Calculated properties

At the TASK on r2SCAN geometries level, Ge (Fd-3m) with Sn on 3.12% of the Ge sites (1.4×10²¹ cm⁻³) (periodic array of neutral dopants, at the undoped r2SCAN lattice, no spin-orbit coupling, conduction band edge taken at L) (remark: not checked against measurements) shows a host-band free-carrier density normalised to the dopant density of 0.00. According to TASK on r2SCAN geometries, 3C-SiC (F-43m) with Sn on 3.7% of the Si sites (1.8×10²¹ cm⁻³) (periodic array of neutral dopants, at the undoped r2SCAN lattice, no spin-orbit coupling) (remark: not checked against measurements) has a host-band free-carrier density normalised to the dopant density of 0.00. According to HSE06 on r2SCAN geometries, Tl-doped InAs (F-43m, 5.6×10²⁰ cm⁻³, 3.12% of In sites substituted) (neutral dopant repeated periodically, cell clamped at the dopant-free r2SCAN+rVV10 lattice, SO coupling ignored) (remark: not checked against measurements) has a host-band free-carrier density normalised to the dopant density of 0.00, a calculated E$_g$ (undoped host) of 0.381 eV and a calculated HOMO–LUMO gap of the doped supercell over the sampled k-points of 0.329 eV. According to LAK on r2SCAN geometries, SnO2 (P42/mnm) with Mo on 4.17% of the Sn sites (1.1×10²¹ cm⁻³) (periodic array of neutral dopants, at the undoped r2SCAN lattice, no spin-orbit coupling) (remark: not checked against measurements; one dopant per cell can't show mixed charge states) has a host-band free-carrier density normalised to the dopant density of 0.00. At the r²SCAN level, 3C-SiC (F-43m) with Ge on 6.25% of the C sites (3.0×10²¹ cm⁻³) (periodic array of neutral dopants, at the undoped r2SCAN lattice, no spin-orbit coupling) (remark: not checked against measurements) shows a host-band free-carrier density normalised to the dopant density of 0.00. According to LAK on r2SCAN geometries, SnO$_2$:Ti (P42/mnm, 4.17% of the Sn sublattice, [Ti] = 1.1×10²¹ cm⁻³) (periodic array of neutral dopants, at the undoped r2SCAN lattice, no spin-orbit coupling) (remark: not checked against measurements) has a host-band free-carrier density normalised to the dopant density of 0.00. At the TASK on r2SCAN geometries level, 3C-SiC (F-43m) with Ge on 1.56% of the C sites (7.6×10²⁰ cm⁻³) (periodic array of neutral dopants, at the undoped r2SCAN lattice, no spin-orbit coupling) (remark: not checked against measurements) shows a host-band free-carrier density normalised to the dopant density of 0.00. According to r²SCAN, Si$_3$Ge (space group P-4m2) in which C replaces 2.08% of the Si atoms (7.5×10²⁰ cm⁻³) (ordered alloy, periodic array of neutral dopants, site beside 4 Si, at the undoped r2SCAN lattice, site symmetry -42m, no spin-orbit coupling) (remark: not checked against measurements; another form is close in energy, and other methods may prefer it) has a host-band free-carrier density normalised to the dopant density of 0.00.